Simulation summary

Within ωB97X-D3(BJ), the gas-phase ligand-exchange reaction MoOCl4 + Al(CH3)3 → MoO(CH3)Cl3 + Al(CH3)2Cl is found to have a newly formed Mo–C bond distance in product 1 of 2.16 angstrom, a Mayer bond order of the new Mo-C bond in the first product of 1.03, a Hirshfeld atomic charge of molybdenum in product 1 of 0.81 e, a distance between the newly bonded Al and Cl atoms in the second product of 2.11 angstrom, an Al-Cl Mayer BO (bond formed, product 2) of 1.14 and a charge on the aluminum centre in the second product by Hirshfeld partitioning of 0.58 e.

Within ωB97X-D3(BJ), the reactant complex of the gas-phase ligand exchange Mo(CH2CHCH2)Cp(CO)2 + Zn(C2H5)2 → Mo(C2H5)Cp(CO)2 + Zn(CH2CHCH2)(C2H5) (singlet) is found to have a length of the Mo–C bond that is cleaved in the reaction of 2.29 angstrom, a MBO(Mo–C) for the bond broken during the reaction of 0.92, a length of the Zn–C bond that is cleaved in the reaction of 2.28 angstrom, a MBO(Zn–C) for the bond broken during the reaction of 0.37, a distance between the Mo and C atoms that become bonded in the reaction of 2.32 angstrom and a Mo–C Mayer BO (bond made in the reaction) of 0.70.

gaseous Mo(CF3)Cl5 (name: pentachloro(trifluoromethyl)molybdenum) was studied in ωB97X-D3(BJ), where its d(Mo–C) equals 2.219 angstrom, its distance from the Mo centre to the nearest ligand Cl atom equals 2.227 angstrom, its maximum Mo–Cl distance (central atom to ligand) equals 2.349 angstrom, its smallest ∠(C–Mo–Cl) equals 72 degrees, its widest C–Mo–Cl angle equals 151 degrees and its smallest chlorine–molybdenum–chlorine angle equals 79 degrees.

Within ωB97X-D3(BJ), the gas-phase ligand-exchange reaction MoO2F2 + Al(C2H5)3 → MoO2(C2H5)F + Al(C2H5)2F is found to have a newly formed Mo–C bond distance in product 1 of 2.09 angstrom, a Mayer bond order of the new Mo-C bond in the first product of 1.02, a Hirshfeld atomic charge of molybdenum in product 1 of 0.97 e, a distance between the newly bonded Al and F atoms in the second product of 1.67 angstrom, an Al-F Mayer BO (bond formed, product 2) of 1.06 and a charge on the aluminum centre in the second product by Hirshfeld partitioning of 0.63 e.

gaseous Mo(CO)⁻ (quartet, anion of: carbonylmolybdenum) was studied in ωB97X-D3(BJ) (remark: a ground state's spin is unsure), where its d(Mo–C) equals 1.916 angstrom.

the gas-phase ligand exchange MoH2Cp2 + Al(C2H5)3 → MoH(C2H5)Cp2 + AlH(C2H5)2 was studied in ωB97X-D3(BJ), where its newly formed Mo–C bond distance in product 1 equals 2.24 angstrom, its Mayer bond order of the new Mo-C bond in the first product equals 0.94, its Hirshfeld atomic charge of molybdenum in product 1 equals 0.42 e, its distance between the newly bonded Al and H atoms in the second product equals 1.60 angstrom, its Al-H Mayer BO (bond formed, product 2) equals 0.95 and its charge on the aluminum centre in the second product by Hirshfeld partitioning equals 0.54 e.

gaseous Mo(CF3)F5⁻ (doublet, anion of: pentafluoro(trifluoromethyl)molybdenum) was studied in ωB97X-D3(BJ), where its d(Mo–C) equals 2.227 angstrom, its distance from the Mo centre to the nearest ligand F atom equals 1.837 angstrom, its maximum Mo–F distance (central atom to ligand) equals 1.915 angstrom, its smallest ∠(C–Mo–F) equals 78 degrees, its widest C–Mo–F angle equals 166 degrees and its smallest fluorine–molybdenum–fluorine angle equals 87 degrees.

Within ωB97X-D3(BJ), the transition state of the gas-phase protolysis Mo(CH2CHCH2)Cp(CO)2 + HCl → MoCpCl(CO)2 + CH3CHCH2 (singlet path, step 1 of 2) is found to have a length of the Mo–C bond that is cleaved in the reaction of 2.17 angstrom, a MBO(Mo–C) for the bond broken during the reaction of 1.73, a length of the H–Cl bond that is cleaved in the reaction of 1.86 angstrom, a MBO(H–Cl) for the bond broken during the reaction of 0.36, a distance between the Mo and Cl atoms that become bonded in the reaction of 3.59 angstrom and a Mo–Cl Mayer BO (bond made in the reaction) of 0.14.

Within ωB97X-D3(BJ), the gas-phase protolysis MoH2Cp2 + HCl → MoH2CpCl + CpH is found to have a first reactant's reacting Mo–C bond length of 2.22 angstrom, a Mo–C Mayer bond order in the first reactant (reacting bond) of 2.41, a Hirshfeld charge q_Mo in reactant 1 of 0.35 e, a separation between the H and Cl atoms of the second reactant's reacting bond of 1.28 angstrom and a second-reactant Mayer bond order for the H–Cl bond that undergoes reaction of 0.99.

Within ωB97X-D3(BJ), gaseous MoMe⁺ (quintet, cation of: methylmolybdenum) is found to have a d(Mo–C) of 2.071 angstrom.

the reactant complex of the gas-phase ligand exchange MoH2Cp2 + Al(CH3)3 → MoH2(CH3)Cp + Al(CH3)2Cp (singlet) was studied in ωB97X-D3(BJ), where its length of the Mo–C bond that is cleaved in the reaction equals 2.23 angstrom, its MBO(Mo–C) for the bond broken during the reaction equals 2.53, its length of the Al–C bond that is cleaved in the reaction equals 1.98 angstrom, its MBO(Al–C) for the bond broken during the reaction equals 1.03, its distance between the Mo and C atoms that become bonded in the reaction equals 4.04 angstrom and its Mo–C Mayer BO (bond made in the reaction) equals 0.00.

gaseous MoPhCl5 was studied in PBE0-D3(BJ), where its d_Mo-C (central atom-ligand bond) equals 2.113 angstrom, its d_min(Mo-Cl), central atom to ligand equals 2.273 angstrom, its largest Mo-Cl separation between central Mo and a ligand Cl equals 2.357 angstrom, its intrinsic atomic orbital charge on the central Mo equals 1.26 e and its q_Bader(Mo), central atom equals 2.18 e.